Q: What does DFT (PBEsol) give for half-Heusler zirconium nickel stannide ((001)-plane biaxial strain: +2%, cell clamped out of plane)?
A: The average nearest-neighbour interatomic distance is 2.664 angstrom, the shortest bond length from Sn to its first coordination sphere is 2.664 angstrom and the distance from Sn to its farthest first-shell neighbor is 2.664 angstrom.

Task: estimate the DFT (PBE) result for Nb2C [P-3m1] (+0.75% shear strain between [11-20] and [0001]).
Answer: average nearest-neighbour interatomic distance 2.194 angstrom, shortest bond length from Nb to its first coordination sphere 2.194 angstrom and distance from Nb to its farthest first-shell neighbor 2.194 angstrom

Q: What does DFT (PBEsol) give for HfSi<sub>4</sub>TiV<sub>2</sub> [Pm, No. 6] (under +1.5% shear between [100] and [010])?
A: The average nearest-neighbour interatomic distance is 2.450 angstrom, the shortest bond length from Ti to its first coordination sphere is 2.570 angstrom and the distance from Ti to its farthest first-shell neighbor is 2.800 angstrom.

Q: What does DFT (PBEsol) give for BaSrZr2O6 [Fm-3m] (on the lattice of BaSrTi2O6)?
A: The average nearest-neighbour interatomic distance is 2.132 angstrom and the mean Zr-site bond distance (CN = 6) is 1.969 angstrom.

Task: estimate the DFT-LDA result for La<sub>2</sub>NbO<sub>7</sub>Sc [Ama2, No. 40] (in the La<sub>2</sub>YNbO<sub>7</sub> lattice).
Answer: average nearest-neighbour interatomic distance 2.069 angstrom and mean Sc-site bond distance (CN = 7) 2.318 angstrom

Q: What does DFT-LDA give for Ru2N [R-3m] (on the lattice of Mo2N)?
A: The average nearest-neighbour interatomic distance is 2.130 angstrom and the mean Ru-site bond distance (CN = 3) is 2.130 angstrom.

Task: estimate the DFT (PBEsol) result for a freestanding sheet of HfS<sub>3</sub>Se<sub>3</sub>W<sub>2</sub> (+1.5% in-plane biaxial strain).
Answer: average nearest-neighbour interatomic distance 2.466 angstrom, thickness t measured between outermost atomic centres 3.464 angstrom, shortest bond length from W to its first coordination sphere 2.365 angstrom and distance from W to its farthest first-shell neighbor 2.588 angstrom

Task: estimate the DFT (r2SCAN) result for Ge<sub>4</sub>Sn<sub>3</sub>Te<sub>7</sub> [C2/m, No. 12] ((010)-plane biaxial strain: +3%, cell clamped out of plane).
Answer: average nearest-neighbour interatomic distance 2.989 angstrom, shortest bond length from Ge to its first coordination sphere 2.856 angstrom and distance from Ge to its farthest first-shell neighbor 3.498 angstrom